With r²SCAN+rVV10, we obtain for the band of the Si-O stretch of O bonded to Mo and Si (mixed with the symmetric Mo-O stretch of O bonded to Mo and Si; the higher in wavenumber of 2 such; one mode per cell) at the reacting site before the step O-H* + (O)2MoCl3* → (O)3MoCl2* + HCl (earlier: MoCl5 binds at O-H and loses Cl as HCl, then the grafted group loses Cl as HCl to another O-H) on amorphous SiO2 surface with 4.1 OH groups per nm² (supercell cross-section 1.5 nm²) (remark: one small patch, and a learned potential made the glass) an avg. bond length (stretching bonds) of 1.647 Å.